{"compound": "bare WC(0001), ending in W versus methylated amorphous SiO2 (a model of SiOCH), with 2.8 Si-CH3 and 1.4 OH per nm²", "system": "initial uptake of bis(ethylcyclopentadienyl)ruthenium with no inhibitor, gas-phase precursor at a pressure of 10 Pa", "method": "transition-state theory on rev-vdW-DF2//r2SCAN+rVV10 (no better than guessing on published processes)", "remark": "this method missed its lab check on sticking probabilities; first steps on ideal surfaces, not a film's selectivity; one patch of a glass that a learned potential made; the slab may have a lower form; this approach missed its lab check on selectivity; uptake on SiOCH may be too high; uptake on WC(0001) may be too high", "decades of uptake selectivity, WC(0001) over SiOCH, at 250 °C": 17.8, "decades of uptake selectivity, WC(0001) over SiOCH, at 350 °C": 15.0}